A (10-10)-oriented surface of AlB2-type ThSi2 was studied in DFT-r2SCAN, where its work function Φ equals 4.4 eV.
Zr2Ge in Pnma was studied in DFT-r2SCAN (remark: the magnetic order is undecided), where its magnetic moment equals 0.2 μB per atom.
Within OFR2, Co3 Fe3 Ga2 in Pmmm is found to have a volume of 11 Å³ per atom.
Within r²SCAN+rVV10, zincblende InBi is found to have an elastic shear modulus of 17 GPa and a tensile modulus of 44 GPa.
Within DFT-r2SCAN, O1 Zn2 Zr4 in Pbam is found to have a mass density of 6.52 g/cm3, an energy relative to competing phases of 234 meV atom⁻¹, an atomization energy per atom of 4.89 eV/atom and an electronic density of states at the Fermi level N(EF) of 0.77 per eV per atom.
Ag1 Cu1 Hg1 S4 Si1 in I-4 was studied in derived from AFQMC on cohesion (with the RPA's size correction), where its correlation component E_coh^corr of the cohesive energy equals 1.65 eV/atom.
The (010) surface of Mn5Ge in Cmmm was studied in DFT-r2SCAN, where its surface formation energy equals 1.6 J/m^2.
Br1 Sb1 Te1 in P3m1 was studied in r²SCAN+rVV10, where its bulk modulus B0 equals 24 GPa.